DFT results

At the r²SCAN+SOC level, InGaSbP in Cm (remark: doubtful: it includes the strain energy of another functional's geometry) shows a ΔE_mix vs. Cm InGaP₂ and Cm InGaSb₂ of 49.36 meV per atom.